Simulation summary

rev-vdW-DF2 predicts that an ordered monolayer of the thiol C11H24OS (R-SH → RS* + ½ H2, R = 11-hydroxyundecyl) on clean aluminum (111) surface (3.63 molecules per nm², 1 per cell) (remark: this kind of calculation missed its lab check; such changes were mostly too negative; a thicker slab binds a little more weakly) has a change in work function on coating of -1.29 eV.
optB88-vdW on rev-vdW-DF2 geometries gives an ordered monolayer of the sulfonic acid C6H6O3S (R-SO3H → RSO3* + H*, R = phenyl, H* on a surface anion) on bare (10-10) surface of GaN (4.06 molecules per nm², 2 per cell) (remark: this kind of calculation missed its lab check; such changes were mostly too negative) a change in work function on coating (the step in the vacuum level, with no band bending) of -1.21 eV.
r²SCAN+rVV10 on rev-vdW-DF2 geometries predicts that an ordered monolayer of the amine C8H19N (R-NH2 → RNH2*, R = octyl) on bare (100) surface of MgO (3.79 molecules per nm², 1 per cell) (remark: this kind of calculation missed its lab check; such changes were mostly too negative) has a change in work function on coating (the step in the vacuum level, with no band bending) of -1.37 eV.
optB88-vdW on rev-vdW-DF2 geometries predicts that an ordered monolayer of the carboxylic acid C19H38O2 (R-COOH → RCOO* + H*, R = octadecyl, H* on a surface anion) on bare (10-10) surface of AlN (4.32 molecules per nm², 2 per cell) (remark: this kind of calculation missed its lab check; such changes were mostly too negative) has a change in work function on coating (the step in the vacuum level, with no band bending) of -0.64 eV.
optB88-vdW on rev-vdW-DF2 geometries gives an ordered monolayer of the sulfonic acid C8H18O3S (R-SO3H → RSO3* + H*, R = octyl, H* on a surface anion) on bare (110) surface of RuO2 (5.1 molecules per nm², 2 per cell) (remark: this kind of calculation missed its lab check; r2SCAN+rVV10's magnetism here may be an artefact; such changes were mostly too negative; noisy by about 0.05 eV; not every molecule is bonded to the surface; protons moved, so the layer isn't quite the equation's product; without spin, though the layer may be magnetic) a change in work function on coating of -0.82 eV.
BEEF-vdW on rev-vdW-DF2 geometries predicts that an ordered monolayer of the carboxylic acid C13H10O2 (R-COOH → RCOO* + ½ H2, R = biphenyl-4-yl) on bare Au(111) (3.92 molecules per nm², 2 per cell) (remark: this kind of calculation missed its lab check; such changes were mostly too negative; without the herringbone reconstruction) has a change in work function on coating of -0.89 eV.
rev-vdW-DF2 gives an ordered monolayer of the phosphonic acid C7H9O3P (R-PO(OH)2 → RPO3H* + H*, R = benzyl, H* on a surface anion) on bare anatase TiO2(101) (3.45 molecules per nm², 2 per cell) (remark: this kind of calculation missed its lab check; such changes were mostly too negative) a change in work function on coating (the step in the vacuum level, with no band bending) of -1.09 eV.
optB88-vdW on rev-vdW-DF2 geometries predicts that an ordered monolayer of the alkyne C10H18 (C-H* + R-C≡CH → C-CH=CHR*, R = octyl) on diamond(111) fully terminated by H, one H per top-layer C atom (3.65 molecules per nm², 1 per cell) (remark: this kind of calculation missed its lab check; such changes were mostly too negative) has a change in work function on coating (the step in the vacuum level, with no band bending) of -0.42 eV.
optB88-vdW on rev-vdW-DF2 geometries predicts that an ordered monolayer of the phosphonic acid C7H9O3P (R-PO(OH)2 → RPO3H* + ½ H2, R = benzyl) on bare (110) surface of NiAl (3.46 molecules per nm², 2 per cell) (remark: this kind of calculation missed its lab check; such changes were mostly too negative; noisy by about 0.05 eV) has a change in work function on coating of -1.45 eV.
optB88-vdW on rev-vdW-DF2 geometries predicts that an ordered monolayer of the amine C18H39N (R-NH2 → RNH2*, R = octadecyl) on clean wz-ZnO(10-10) surface (2.98 molecules per nm², 1 per cell) (remark: this kind of calculation missed its lab check; such changes were mostly too negative) has a change in work function on coating (the step in the vacuum level, with no band bending) of -2.05 eV.
BEEF-vdW on rev-vdW-DF2 geometries predicts that an ordered monolayer of the phosphonic acid C12H24F3O3P (R-PO(OH)2 → RPO3H* + ½ H2, R = 12,12,12-trifluorododecyl) on bare Co(0001) (4.76 molecules per nm², 1 per cell) (remark: this kind of calculation missed its lab check; such changes were mostly too negative) has a change in work function on coating of -0.26 eV.
rev-vdW-DF2 gives an ordered monolayer of the phosphonic acid C11H25O4P (R-PO(OH)2 → RPO3H* + ½ H2, R = 11-hydroxyundecyl) on clean silver (111) surface (3.97 molecules per nm², 2 per cell) (remark: this kind of calculation missed its lab check; such changes were mostly too negative) a change in work function on coating of 0.14 eV.